LAK with a full core hole on r2SCAN geometries run on amorphous In2O3, O atom (neighbours In at 2.06 Å (which has 5 O), In at 2.08 Å (5 O), In at 2.08 Å (5 O); 2.52 Å from the defect) at an O vacancy (charge +2; the missing O was bonded to 4 In; nearest metals In at 2.4 Å, In at 2.4 Å, In at 2.4 Å, In at 2.5 Å and In at 3.1 Å), 1 eV broadening, energy scale calibrated to ZnO's measured peak (remark: such values missed their lab check; a learned potential made the glass) finished: peak energy of the O K-edge absorption (5th of 5 peaks) = 544.2 eV
r2SCAN+rVV10 run on an α-In2Se3-type monolayer of AlGaSSe2 (Se-Al-S-Ga-Se from the bottom), the polar form is the one with its fourfold metal below, lowest form kept from a search in a 3×1 cell, on the polar form's lattice, space group P3m1 (remark: not checked against measurements; the polar form has no barrier to reversal; only roughly relaxed, and may have returned to the polar or another known form) finished: energy relative to the polar form = -304.00 meV per 5-atom cell, magnitude of the electrostatic potential step across it = 1.96 V, thickness between its outer atomic planes = 6.02 Å
a mean-field microkinetic model on r2SCAN+rVV10//rev-vdW-DF2 (worse than guessing on published processes) run on thermal ALD of RhSi on Si-terminated MnP-type RhSi(011) (axes b < a < c) from [RhCl(CO)2]2, then SiH2Cl2, doses: 10 Pa for 2 s then 100 Pa for 10 s, with 5 s purges (remark: this model missed its lab check; growth from the precursor alone may be false; the model has no sink for the precursor's carbon, so any that stays limits growth; some by-products' volatility is assumed; saturation is unsure, as dense layers rebuild the surface; no growth of RhSi; that may be false, as this functional puts deposition too far uphill) finished: net Rh growth per cycle (100 °C) = 0.012 atoms/nm²
r²SCAN run on a-In-Zn-O (cation ratio In:Zn = 1:2), O atom (bonded to 2 In and 1 Zn at 2.00 to 2.12 Å), defect-free, melt-quenched sample 7 (remark: such values missed their lab check; a learned potential made the glass; the sign means little, as η is near 1) finished: quadrupole coupling C_Q of ¹⁷O = 3.24 MHz, field-gradient asymmetry η = 0.91
ωB97X-D3(BJ) run on the gas-phase ligand exchange Ta((CH3)3CN)(N(CH3)2)3 + BH3 → TaH((CH3)3CN)(N(CH3)2)2 + BH2N(CH3)2 finished: reaction entropy at 298 K and 1 bar = 33.1 J/(mol K), zero-point contribution to the reaction enthalpy = 9.1 kJ/mol
r2SCAN on r2SCAN+rVV10 geometries run on amorphous HfO2 surface at a coverage of 6.7 F atoms per nm², P atom (bonded to 3 H, and to Hf of the surface) of intact adsorbed PH3, adsorption density 0.84 nm⁻² (remark: one small patch, and a learned potential made the glass; the surface is metastable, as it has a lower form; a bond of the surface opens) finished: Bader charge of P (ground state) = 1.49 e, Bader charge of P (with the core hole, counting its charge) = 0.35 e, adsorbate's gain of Bader electrons with the core hole (which overstates the charge transfer) = 0.16
r²SCAN run on wurtzite ZnO (P63mc), gold atom occupying a zinc lattice site (AuZn), relaxed off-site Au configuration, +1 charge state finished: distance from Au to O (the 2 nearest O among the neighbors of Au and of its starting site) = 2.01 Å, distance from Au to O (the 3rd to 4th nearest O among the neighbors of Au and of its starting site) = 2.35 Å
rev-vdW-DF2 run on hydroxylated α-Al2O3(0001) surface with 15.3 bridging OH groups per nm², band of the bend of OH bonded to two Al and Ru (mixed with the bend of OH bonded to two Al; the highest in wavenumber of 3 such; one mode per cell) at the reacting site after the step O-H* + Ru(EtCp)2 → O-Ru(EtCp)* + EtCpH, A_cell = 1.4 nm² (remark: such values missed their lab check in r2SCAN+rVV10; the product may have lower forms) finished: harmonic wavenumber = 1096 cm-1
DD-RSH-CAM run on AlGa7As8 (F-43m), hydrogen atom occupying an arsenic lattice site (HAs), ordered-alloy host, Wyckoff position 16e, coordinated by 4 Ga atoms (mean bond length 2.46 Å) finished: distance from the H atom to its nearest neighbour, Ga (charge +2) = 1.64 Å, displacement of the H atom from the lattice site (charge +2) = 0.68 Å, distance from the H atom to its nearest neighbour, Ga (charge 0) = 1.58 Å, displacement of the H atom from the lattice site (charge 0) = 0.95 Å, distance from the H atom to its nearest neighbour, Ga (charge -2) = 1.60 Å, displacement of the H atom from the lattice site (charge -2) = 1.12 Å
PBEsol at r2SCAN's lattice run on 4H-SiC, carbon–carbon defect pair (C_{i}–C_{i}), 4H polytype, charge +1, Cs symmetry, local vibrational mode: the 2nd highest of 4, shared by the defect's C and C finished: harmonic wavenumber = 1317 cm-1
PBEsol run on bare silicon (001) surface with a 2×1 reconstruction, band of the antisymmetric Si-Cl stretch of Cl bonded to Si (2 modes per cell) at the reacting site after the step SiHCl3(g) → SiCl3* + H* (at the two atoms of one dimer (bare Ge and bare Ge)), A_cell = 2.4 nm² (remark: the product may have lower forms) finished: harmonic wavenumber (intensity-weighted mean) = 558 cm-1
RPBE//r2SCAN+rVV10 run on amorphous Si2N2O surface with 1.7 NH2/nm², 3.4 OH/nm² and 3.4 NH/nm², etch step (*NH)2(*O)Si(OH) + H2O(g) + H2O(g) → (*NH)(*O)Si(OH)2 + *NH2 + H2O(g) (H2O breaking the Si-N back bond, with a second H2O as the proton's relay), at the silicon atom that originally has 1.62 and 1.66 Å Si-O bonds and 1.70 and 1.73 Å Si-N bonds, losing the 1.73 Å bond, 1.18 nm² per cell (remark: not checked against measurements; one patch of a glass that a learned potential made; one site of one small amorphous model; the surface is metastable, as it has a lower form) finished: co-adsorption energy of both molecules before reaction (negative if bound) = -0.65 eV, reaction energy (from the separated reactants to the separated products, at the best site found) = -0.27 eV
r²SCAN run on IrSi (Pnma), aluminum interstitial (Al_{i}) finished: Bader charge of Al = 2.36 e, magnetic moment of Al = 0 μB, relaxation volume = 16.0 Å³, shortest Al-Si distance = 2.32 Å, shortest Al-Ir distance = 2.45 Å
harmonic transition-state theory on RPBE//rev-vdW-DF2 run on acetylacetonate release SiCl2OC(CH3)(CHC(CH3)(O))* → acac* + SiCl2* on mixed Co/Si-terminated CoSi2(110), acac: acetylacetonate finished: log10 of the forward rate constant in s⁻¹ (200 °C) = 9.6, log10 of the forward rate constant in s⁻¹ (300 °C) = 10.2, log10 of the forward rate constant in s⁻¹ (400 °C) = 10.6, log10 of the backward rate constant in s⁻¹ (300 °C, per site at unit coverages) = 9.7
transition-state theory on r2SCAN+rVV10 run on amorphous sp²-bonded BN, reaction B-N + H2S → B-SH + H-N of one molecule with one B-N bond, at one 1.42 Å bond picked as typical, with the attacked B bonded to 3 N, and the leaving N to 3 B at angles of 102° and 115° to the bond (remark: not checked against measurements; the glass is a bond-switching model; the attacked bond doesn't fully break; no tunnelling or back reaction) finished: log10 of the prefactor in s⁻¹ (including the zero-point term, 25 °C) = 13.8, log10 of the rate constant in s⁻¹ (once the molecule is beside the bond, 400 °C) = -0.4, log10 of the rate per bond in s⁻¹ (in equilibrium with the gas at 1 bar, 400 °C) = -9.4, log10 of the prefactor in s⁻¹ (including the zero-point term, 400 °C) = 13.1, log10 of the rate constant in s⁻¹ (once the molecule is beside the bond, 900 °C) = 5.2, log10 of the rate per bond in s⁻¹ (in equilibrium with the gas at 1 bar, 900 °C) = -3.3
B2GP-PLYP-D3(BJ)//ωB97X-D3(BJ) run on gaseous NbPhCl4, name: tetrachloro(phenyl)niobium (remark: not checked against measurements) finished: vertical ionization energy = 9.23 eV, adiabatic ionization energy = 8.73 eV, vertical electron affinity = 2.35 eV, adiabatic electron affinity = 2.73 eV, anion vertical detachment energy = 2.90 eV